Calculated properties

1. TiO$_{2}$ (anatase, 16 f.u.) with Al on 1 of the Ti sites and F on 1 of the O sites, most stable of the arrangements considered, mechanically free, symmetry Pm: GGA-PBEsol (remark: not checked against measurements) lowest Γ-point optical phonon frequency (48-atom cell, no LO-TO splitting) 71 cm-1, highest long-wavelength optical phonon frequency (48-atom cell, no longitudinal-transverse splitting) 841 cm-1
2. Hf-substituted perovskite BaTiO$_{3}$ (4 Hf on Ti sites per 8 formula units), one quasi-random cell, stress-free, space group Cc: GGA-PBEsol (remark: not checked against measurements) lowest Γ-point optical phonon frequency (40-atom cell, no LO-TO splitting) 78 cm-1, highest long-wavelength optical phonon frequency (40-atom cell, no longitudinal-transverse splitting) 854 cm-1